DFT results

Calculations on Au diffusing by the vacancy mechanism in RuAl (space group Pm$\bar{3}$m) (starting from Au_Al + V_Al, lowest-energy pair with Au moved to the Ru site) with DFT-r2SCAN (remark: a structure wasn't relaxed in its final electronic state) yield a Bader charge of Au in the lowest-energy configuration of -1.47 e, a magnetic moment of Au in the lowest-energy state of 0.02 Bohr magnetons, a defect-induced volume change upon relaxation, lowest-energy state of 0.2 Å3, a minimum Au-Al distance in the ground state of 2.63 angstrom and a minimum Au-Ru distance in the ground state of 2.74 angstrom.
Calculations on an extra Au atom in amorphous La2O3 (charge 0, mean over cells' lowest sites) with DFT-r2SCAN (remark: a learned potential made the glass; charge or spin leaves the guest in some cells) yield a net Bader charge of Au of -0.22 e and a total magnetisation of 1 Bohr magnetons.
Calculations on cleavage through a sheet of Au on Ir sites in the (111) plane of Ir (space group Fm-3m) (3.91 Au per nm² or 1 per 4 primitive cells of the plane, neutral cell, cut between atomic planes 2.22 Å apart, with Au on the relaxed surface after cleaving) with DFT-r2SCAN yield an Au Bader charge of -0.11 e, a minimum Au-Ir distance of 2.744 angstrom and a signed perpendicular distance Δz of Au above the outermost atom of the host of 0.38 angstrom.